Calculated properties

Within RPBE, Ta₃Si₃C₅ (space group Cm, no. 8) is found to have a density of states within about 0.4 eV of the Fermi energy of 0.196 states/eV per atom.
The (111) surface plane of L12 CuNi₃ (slab thickness = 8.1 Å) was studied in PBEsol, where its mean distance to the closest neighbouring atom equals 2.434 angstrom, its separation of the film's two opposite outermost atomic planes equals 6.129 angstrom and its minimum nearest-neighbour distance equals 2.426 angstrom.
Within PBE, the (112̄0) surface plane of NiAl₃ (space group R3̄m, no. 166) (slab thickness = 7.2 Å) is found to have a mean distance to the closest neighbouring atom of 2.495 angstrom, a separation of the film's two opposite outermost atomic planes of 5.696 angstrom and a minimum nearest-neighbour distance of 2.339 angstrom.
The (100) surface plane of Cu₂MnSn (space group Ama2, no. 40) (slab thickness = 8.5 Å) was studied in PBE (remark: not the ground state), where its net spin moment equals 0.9 μB per atom.
Vanadium on the chromium site in A15 Cr₃Si (sublattice concentration 1/24) was studied in PBE (remark: doubtful: it includes the strain energy of another functional's geometry), where its substitutional energy equals -0.4 eV.
In2AlBP4 (space group Cm) was studied in PBEsol, where its lattice parameter a equals 14.12 angstrom, its b lattice parameter equals 3.794 angstrom, its unit-cell edge length c equals 6.705 angstrom, its crystal density equals 4.033 g/cc, its mean distance to the closest neighbouring atom equals 2.219 angstrom and its ∠(a, c) of the conventional cell equals 116.2 °.
The (11-20) surface of CuPt-ordered InGaP2 (space group R3m) (4.0 Å film) was studied in LDA (remark: doubtful: it includes the strain energy of another functional's geometry), where its surface energy γ equals 0.8 J m-2.
The (11-20) surface of Mn2BiAs (space group P-6m2) (5.7 Å film) was studied in WC (remark: doubtful: it includes the strain energy of another functional's geometry), where its surface energy γ equals 1.2 J m-2.
Within PBEsol, the (112̄0) surface plane of Ti₂VCN₂ (space group P3m1, no. 156) (slab thickness = 8.9 Å) is found to have a density of states within about 0.2 eV of the Fermi energy of 0.413 states/eV per atom.
Within LDA, HfScN₂ (space group P4/mmm, no. 123) is found to have a density of states within about 0.4 eV of the Fermi energy of 0.196 states/eV per atom, a max. Γ phonon freq. (computed cell) of 535.1 1/cm and a ΔH_mix relative to HfN (Fm3̄m) and ScN (Fm3̄m) of -90.78 meV atom⁻¹.
Cu₂Al₃ (space group R3̄m, no. 166) was studied in LAK, where its density of states within about 0.4 eV of the Fermi energy equals 0.288 states/eV per atom.
Within PBEsol, the (001) surface plane of HfPdSi (space group Pnma, no. 62) (slab thickness = 15.0 Å) is found to have a surface energy γ of 2.6 J m-2.
Within PBE, zinc-blende ZnS (space group F-43m) is found to have an ε(0) of 10. Experimentally, it has a static permittivity of 8.3 (sphalerite, mineral).
Silicon on the germanium site (site 1 of 2) in Mg6Cu16Si7-type Mn₆Ni₁₆Ge₇ (sublattice concentration 1/7) was studied in PBEsol, where its density of states within about 0.4 eV of the Fermi energy equals 0.640 states/eV per atom, its total magnetic moment per cell equals 22.79 Bohr magnetons and its maximum site-projected spin moment equals 3.517 Bohr magnetons.
AlNbO₄ (space group I4̄m2, no. 119) was studied in mBJ (remark: doubtful), where its average electron effective mass equals 0.69 m0.
A neutral titanium vacancy defect in TaTiB₄ (space group P6/mmm, no. 191) (24-atom supercell) was studied in PBE, where its density of states within about 0.4 eV of the Fermi energy equals 0.158 states/eV per atom.
Within MACE-MPA-0 (machine-learned potential), the (112̄0) surface plane of Li₂TaNbO₆ (space group R3̄, no. 148) (slab thickness = 5.2 Å) is found to have a surface energy γ of 0.8 J m-2.
Within RPBE, fluorine on the oxygen site (next to 2 Zr) in Ba₂HfZrO₆ (space group P4/mmm, no. 123) (sublattice concentration 1/18) (remark: doubtful) is found to have a total magnetic moment per cell of 0.214 Bohr magnetons and a maximum site-projected spin moment of 0.043 Bohr magnetons.
VSnSe₄ (space group P2/m, no. 10) was studied in PBE+D3(BJ), where its net spin moment equals 0.1 μB per atom.
Within HSE06@PBE, the (100) surface plane of Mg₂Cd₂HgTeSe₄ (space group C2, no. 5) (slab thickness = 4.8 Å) is found to have an electron affinity (EA) of 4.1 eV.
TaWN₂ (space group P3m1, no. 156) was studied in PET-OMAD-S (machine-learned potential), where its average volume per atom equals 12 Å³/atom.
The (010) surface plane of beta-WP₂ (slab thickness = 22.3 Å) was studied in revPBE, where its density of states within about 0.2 eV of the Fermi energy equals 0.270 states/eV per atom.
The (10-10) surface of Ta2NbN3 (space group P-62m) (4.5 Å film) was studied in PBE (remark: doubtful: it includes the strain energy of another functional's geometry), where its surface energy γ equals 3.4 J m-2.
Within PBEsol, a neutral oxygen vacancy defect (next to 2 Ta) in K₂TaNbO₆ (space group P4/mmm, no. 123) (30-atom supercell) (remark: doubtful: the moment doesn't fit the electron count, so bands are partly filled on this k-mesh) is found to have a total magnetic moment per cell of 0.774 Bohr magnetons and a maximum site-projected spin moment of 0.030 Bohr magnetons.
Within PBEsol0, a neutral selenium vacancy defect (site 1 of 3) in Hf₂ZrSe₆ (space group P3̄m1, no. 164) (36-atom supercell) (remark: doubtful: the moment doesn't fit the electron count, so bands are partly filled on this k-mesh) is found to have a calculated E_gap (HOMO-LUMO) of 0.000 eV, a total magnetic moment per cell of 1.5 Bohr magnetons and a maximum site-projected spin moment of 0.234 Bohr magnetons.
A sheet of Hf4ZrSe10 (space group C2/m) (2 layers) was studied in vdW-DF-C09, where its electron affinity (EA) equals 5.1 eV.
Within PBE, HfGeO₄ (space group Cmmm, no. 65) is found to have a calculated minimum direct band gap of 1.873 eV.
Within LDA, ScAlTaNbO₈ (space group Cm, no. 8) is found to have a ΔH_mix relative to Al₂TaNbO₈ (Cm) and Sc₂TaNbO₈ (Cm) of 29.54 meV atom⁻¹.
Within PBEsol, the (010) surface of Ga3P2As (space group Imm2) (5.8 Å film) is found to have a mean distance to the closest neighbouring atom of 2.360 angstrom, a separation of the film's two opposite outermost atomic planes of 4.316 angstrom and a minimum nearest-neighbour distance of 2.330 angstrom.
A neutral Te interstitial in ZrTe2 (space group P-3m1) (27-atom cell, Te-rich) was studied in PBE+D3(BJ), where its formation energy E_f equals 3.1 eV.
A free-standing 2D crystal of Bi₄SSe₃Te₂ (space group C2/m, no. 12) (thickness 1 layer) was studied in PBE+D3(BJ), where its mean distance to the closest neighbouring atom equals 2.921 angstrom, its distance between the outermost atomic planes equals 7.252 angstrom, its lattice parameter a equals 4.169 angstrom and its b lattice parameter equals 7.219 angstrom.
In₂GaAs₂Sb (space group P3m1, no. 156) was studied in PBE, where its average volume per atom equals 30 Å³/atom.